## CaO [P63/mmc]
DFT (r2SCAN) results
m*_DOS,e: 1.66 m₀
m*_DOS,h: 2.49 m₀
smallest splitting between the lowest and next conduction bands near the conduction band minimum: 0.60 eV
electron effective mass in the lightest direction: 0.70 m₀
electron effective mass in the heaviest direction: 0.79 m₀
magnitude of the exchange splitting of the conduction band edge: 0.00 eV
measured: CaO (phase not stated): electron mass 0.5 m_e (700 K, Hall mobility)

## LiSnN [P63mc]
r2SCAN+rVV10 results
total magnetic moment per atom: 0.0 μB/atom

## Zn2Al4Cr3Te12 [C2/m]
r2SCAN+rVV10 results
calculated band gap Eg: 0.0 eV

## LaScGe [Pnma], (001) surface
DFT (r2SCAN) results
work function φ: 2.9 eV